First-principles data

With HSE12+SOC, we obtain for tetragonal LiMg2AlSe4 in I-4 a calculated energy band gap of 3.85 eV.